Calculated properties

monoclinic Al5P2As2Sb (Cm, No. 8), Ge_P center (site 1 of 2), substitution level 1/10
functional: r2SCAN+D3(BJ)-ATM
energy of substitution: 2.19 eV

tetragonal BaCu2O2 (barium copper oxide) (I4_1/amd, No. 141), Co_Cu center, substitution level 1/12
functional: hybrid DFT (HSE06)
remark: doubtful: it includes the strain energy of another functional's geometry
energy of substitution: -0.42 eV

SrCuAl2 (R-3m), Ca substituting for Sr, 1 in 8
functional: hybrid DFT (HSE06)
energy of substitution: 0.03 eV

tetragonal intermetallic Ru2Al3 (I4/mmm, No. 139), Cu_Ru center, substitution level 1/10
functional: MACE-MPA-0 (machine-learned potential)
energy of substitution: 1.21 eV

K2NiF4-type C2S, S_O center (next to 2 Si), substitution level 1/20
functional: hybrid DFT (HSE06)
energy of substitution: 6.34 eV

tetragonal Sc2PAs (P4/mmm, No. 123), Sb_As center, substitution level 1/8
functional: DFT-LDA
remark: doubtful: it includes the strain energy of another functional's geometry
energy of substitution: 1.41 eV

orthorhombic BaScAuTe3 (barium scandium gold telluride) (Cmcm, No. 63), Se_Te center (3-fold site), substitution level 1/18
functional: DFT (PBEsol)
energy of substitution: -0.46 eV

orthorhombic strontium stannate (Imma, No. 74), Ti_Sr center, substitution level 1/8
functional: PET-OMAD-S (machine-learned potential)
energy of substitution: 2.66 eV